First-principles data

[r²SCAN+rVV10] GaGeSb (R-3m): real part of the relative permittivity at 633 nm = 20, ε2 at 633 nm = 9.6